Computed values

Within HSE06, C in an interstitial position in zincblende Si0.5Ge0.5 (an ordered alloy, charge +1, spin 1/2, about C2v symmetry, nucleus: Si with 1 C at 1.84 Å and 3 Ge at 2.38 to 2.52 Å, 1.84 Å from the atom with the most spin, mean of 2 alike) (remark: sensitive to the k-mesh; rough, as it's sensitive to the k-mesh; the isotropic part lacks core polarization) is found to have a Si-29 contact hyperfine constant of 33.7 MHz and a ²⁹Si anisotropic hyperfine parameter b (with A∥ = a + 2b) of -0.66 MHz.
Within PBEsol on HSE06 geometries, the B-C pair (B_Si–C_N) in beta-Si3N4 in P63/m, no. 176 (charge +1, spin 1/2, on the N site with 3 Si at a mean 1.73 Å, about C1 symmetry, nucleus: Si with 4 N at 1.70 to 1.90 Å, 2.71 Å from the atom with the most spin) (remark: the isotropic part lacks core polarization) is found to have a Si-29 contact hyperfine constant of -10.8 MHz and a ²⁹Si anisotropic hyperfine parameter b (with A∥ = a + 2b) of -0.59 MHz.
Interstitial C in diamond cubic Si in Fd-3m (charge +1, spin 1/2, about C2v symmetry, nucleus: Si with 4 Si at 2.34 to 2.36 Å, 3.29 Å from the atom with the most spin, mean of 4 alike) was studied in r²SCAN on HSE06 geometries (remark: the isotropic part lacks core polarization), where its Si-29 contact hyperfine constant equals -28.1 MHz and its ²⁹Si anisotropic hyperfine parameter b (with A∥ = a + 2b) equals -4.99 MHz.
The Hf vacancy in hafnon (HfSiO4) (charge +1, spin 1/2, about C1 symmetry, nucleus: Si with 4 O at 1.62 to 1.63 Å, 3.43 Å from the atom with the most spin) was studied in HSE06 (remark: the state is in doubt; the isotropic part lacks core polarization), where its Si-29 contact hyperfine constant equals 1.52 MHz and its ²⁹Si anisotropic hyperfine parameter b (with A∥ = a + 2b) equals -0.37 MHz.